DFT results

Within GAM, IrSiS (space group P2₁/c, #14) is found to have a formation energy of -0.33 eV/atom. ordered Cs₀.₅K₀.₅PO₂ (space group C2, #5) was studied in optB86b-vdW (remark: doubtful: it includes the strain energy of another functional's geometry), where its formation energy equals -1.84 eV/atom. Within HSE06, intermetallic WPtRu (space group P4/nmm, #129) (remark: doubtful: it includes the strain energy of another functional's geometry) is found to have a formation energy of -0.08 eV/atom. Cu3Au-type Pt₃Pb was studied in optB88-vdW, where its formation energy equals -0.08 eV/atom. Within AM05, intermetallic Y₄LaAl₅ (space group P4/mmm, #123) (remark: doubtful: it includes the strain energy of another functional's geometry) is found to have a formation energy of -0.40 eV/atom. Zr₂RhNiCu₂Al₂ (space group P4̄m2, #115) was studied in r²SCAN, where its formation energy equals -0.59 eV/atom. intermetallic TaW₃Rh₂ (space group Cmmm, #65) was studied in rVV10 (remark: doubtful: it includes the strain energy of another functional's geometry), where its formation energy equals -0.07 eV/atom. HfNb₃N₄ (hafnium niobium nitride) (space group I4/mmm, #139) was studied in HSE06, where its formation energy equals -1.22 eV/atom. intermetallic Pd₂Tl₃ (space group P3̄m1, #164) was studied in PET-OMat-S (machine-learned potential), where its formation energy equals -0.14 eV/atom. Mg2LaAs2 (space group P-3m1) was studied in OFR2, where its formation energy equals -1.04 eV/atom. intermetallic MoNi₂Ga (space group P4/mmm, #123) was studied in MACE-MPA-0 (machine-learned potential), where its formation energy equals -0.20 eV/atom. intermetallic MgTaPt₂ (space group P4/mmm, #123) was studied in PBEsol, where its formation energy equals -0.75 eV/atom. ordered PbGe₃.₅Si₀.₅ (space group Imm2, #44) was studied in r²SCAN, where its formation energy equals 0.15 eV/atom. intermetallic Ag₂Pd₃Zn (space group P4/mmm, #123) was studied in PBEsol, where its formation energy equals -0.24 eV/atom. VHf₂MoC₄ (vanadium hafnium molybdenum carbide) (space group Pmmm, #47) was studied in mBEEF (remark: doubtful: it includes the strain energy of another functional's geometry), where its formation energy equals -0.50 eV/atom. intermetallic Mo₂AlRh (space group Cmmm, #65) was studied in r²SCAN, where its formation energy equals -0.20 eV/atom. BaIrAsO₆ (space group P312, #149) was studied in LDA, where its formation energy equals -1.85 eV/atom. Within LDA, KAgNaIrH₆ (space group F4̄3m, #216) is found to have a formation energy of -0.25 eV/atom. K₂Li₂TiTe₄ (potassium lithium titanium telluride) (space group C222, #21) was studied in rev-vdW-DF2, where its formation energy equals -0.98 eV/atom. Within vdW-DF2, ordered In₀.₅Al₀.₂₅Ga₀.₂₅Se (space group C2, #5) (remark: doubtful: this method may have relaxed the cell to another structure than the given one) is found to have a formation energy of -0.67 eV/atom. LuSc₅N₆ (lutetium scandium nitride) (space group P3̄m1, #164) was studied in LDA, where its formation energy equals -2.29 eV/atom. BaCu₂AsP (space group I4mm, #107) was studied in r²SCAN, where its formation energy equals -0.63 eV/atom. Within r²SCAN, ordered Hf₀.₅Ti₀.₅Ta₂ (space group F4̄3m, #216) is found to have a formation energy of 0.20 eV/atom. intermetallic ScTiIrGa (space group P4mm, #99) was studied in MACE-MPA-0 (machine-learned potential), where its formation energy equals -0.70 eV/atom. intermetallic LaLuNi₆Cu₄ (space group P6/mmm, #191) was studied in N12, where its formation energy equals -0.26 eV/atom. Sn₂H₃Br (space group Cmcm, #63) was studied in LDA, where its formation energy equals -0.18 eV/atom. SrTa₂SO₅ (space group Cm, #8) was studied in PBEsol, where its formation energy equals -2.74 eV/atom. Within SevenNet-0 (machine-learned potential), CsTlSiCl₅Br (space group Imm2, #44) is found to have a formation energy of -1.33 eV/atom. Within r²SCAN, VZr3Ti2N6 (space group P-3m1) is found to have a formation energy of -1.75 eV/atom. HfZrVN₂ (hafnium zirconium vanadium nitride) (space group R3m, #160) was studied in LDA, where its formation energy equals -1.62 eV/atom. intermetallic TaRe (space group Pm3̄m, #221) was studied in AM05, where its formation energy equals -0.40 eV/atom. Within HSE06, Li4AgAu3Se4 (space group C2/m) (remark: doubtful: it relaxed to a cell whose proportions differ from the given one's by over 8%) is found to have a formation energy of -0.75 eV/atom.